First-principles data

crystal & space group & system & method & result \\
\hline
tetragonal TiNi₄Al₅ & P4/mmm & Zn_Ni (site 2 of 2), substitution level 1/16 & rMS-RPBEl & electronic DOS in a window of about ±0.4 eV centered on the Fermi energy 0.462 states/eV per atom \\
tetragonal Cu₄Zn₅ & I4/mmm & Hg_Zn (next to 6 Cu and 6 Zn), substitution level 1/15 & DFT-PBEsol & electronic DOS in a window of about ±0.4 eV centered on the Fermi energy 0.234 states/eV per atom \\
rhombohedral HfNb₃WC₅ & R3m & Zr_W, substitution level 1/4 & DFT-HSE06 & electronic DOS in a window of about ±0.4 eV centered on the Fermi energy 0.230 states/eV per atom \\
ThSi2-type yttrium disilicide & I4₁/amd & Cd_Y, substitution level 1/18 & BLYP & electronic DOS in a window of about ±0.4 eV centered on the Fermi energy 0.438 states/eV per atom \\
SnIn2GeP4 & Fmm2 & neutral In-on-Sn antisite, 32-atom cell & HISS & electronic DOS in a window of about ±0.4 eV centered on the Fermi energy 0.093 states/eV per atom \\
RhPd4Cu5 & P4/mmm & neutral Cu vacancy (site 2 of 3), 40-atom cell & DFT-r2SCAN & electronic DOS in a window of about ±0.4 eV centered on the Fermi energy 0.887 states/eV per atom; spin polarization ratio near the Fermi energy -23.25 %; total spin moment per cell 6.46 Bohr magnetons; maximum local spin moment 1.077 Bohr magnetons \\
Ta2BSe2 & - & sheet & DFT-HSE06 & electronic DOS in a window of about ±0.4 eV centered on the Fermi energy 0.265 states/eV per atom \\
NiCuAl2 & Cm & neutral Ni-on-Al antisite (next to 9 Al and 3 Ni), 36-atom cell & optB86b-vdW & electronic DOS in a window of about ±0.4 eV centered on the Fermi energy 0.554 states/eV per atom \\
monoclinic Ru₃Rh₂CoAl₆ & C2/m & Pt_Ru (site 1 of 2), substitution level 1/6 & DFT (LDA) & electronic DOS in a window of about ±0.4 eV centered on the Fermi energy 0.310 states/eV per atom \\
hexagonal MoIr₃ & P6₃/mmc & Co_Mo, 16.7% Co doping & DFT-HSE06 & electronic DOS in a window of about ±0.4 eV centered on the Fermi energy 0.412 states/eV per atom; spin polarization ratio near the Fermi energy -11.44 %; total spin moment per cell 3.198 Bohr magnetons; maximum local spin moment 2.490 Bohr magnetons \\
Nb2AlC MAX phase & P63/mmc & - & AM05+SOC & electronic DOS in a window of about ±0.4 eV centered on the Fermi energy 0.374 states/eV per atom \\
monoclinic Mg₄Pd₅Au₄ & C2/m & - & DFT-PBEsol & electronic DOS in a window of about ±0.4 eV centered on the Fermi energy 0.355 states/eV per atom; shear modulus (VRH average) 44.03 GPa; Hill-averaged Young's modulus 118.8 GPa; Poisson's ratio (Voigt–Reuss–Hill average) 0.349 \\
Ta9Ni2S6 & P-62m & Se substituting for S (4-fold site), 16.7% Se & DFT-r2SCAN & electronic DOS in a window of about ±0.4 eV centered on the Fermi energy 0.451 states/eV per atom \\
rhombohedral Mn₄Co₈GaSi₃ & R3̄m & - & BEEF-vdW & electronic DOS in a window of about ±0.4 eV centered on the Fermi energy 0.375 states/eV per atom; spin polarization ratio near the Fermi energy 80.82 %; maximum local spin moment 2.908 Bohr magnetons \\
tetragonal Cu₂NiAsS₄ & I4̄2m & Cd_Ni, substitution level 1/4 & DFT-PBEsol & electronic DOS in a window of about ±0.4 eV centered on the Fermi energy 0.461 states/eV per atom \\
monoclinic Zr₂Cu₂Ga₃ & P2₁/m & - & r²SCAN+D3(BJ)-ATM & electronic DOS in a window of about ±0.4 eV centered on the Fermi energy 0.339 states/eV per atom \\